N12 predicts that KInO2 in P63/mmc (-1% (11-20) biaxial strain) has a static dielectric constant κ of 9.9.

r²SCAN predicts that RbLiZnSe2 in I-4m2 has a static dielectric constant κ of 9.5.

GGA-PBEsol gives Ba4ClF7 in Pm a static dielectric constant κ of 12.0.

r²SCAN predicts that Li4HF3 in Pm-3m (+1.5% shear deformation between [110] and [001]) has a static dielectric constant κ of 9.2.

GGA-PBEsol gives NaAg2InCl6 in R3 a static dielectric constant κ of 9.0.

GGA-PBEsol gives SrSiP2 in I-42d (remark: doubtful) a static dielectric constant κ of 17.0.

GGA-PBEsol predicts that ordered Cs0.25K0.25Rb0.5MgP in I4mm (+2% (100) biaxial strain) has a static dielectric constant κ of 11.9.

r2SCAN+D3(BJ)-ATM predicts that columbite TiO2 has a static dielectric constant κ of 61.7. When TiO2 (rutile, P42/mnm) is measured, the static permittivity is 90 (microwave substrate).

r²SCAN predicts that vacancy-ordered double perovskite Rb2TiBr6 has a static dielectric constant κ of 8.3.

r²SCAN predicts that Sr2OI2 in Ibam has a static dielectric constant κ of 10.1.

GGA-PBEsol predicts that CsLi2Cl2I in P21/m has a static dielectric constant κ of 6.8.

r2SCAN+D3(BJ) predicts that Mg2SnSiN4 in I-42m (-3% uniaxial strain along [100]) has a static dielectric constant κ of 8.8.

r²SCAN predicts that NaHS in P21/m has a static dielectric constant κ of 7.3.

r²SCAN predicts that CsLi2F3 in Immm (constrained to the RbLi2F3 lattice) has a static dielectric constant κ of 7.1.

GGA-PBEsol gives Mg2CdZn2Te5 in I-4m2 a static dielectric constant κ of 10.1.

r²SCAN predicts that Rb3SeO4H in P-43m has a static dielectric constant κ of 5.7.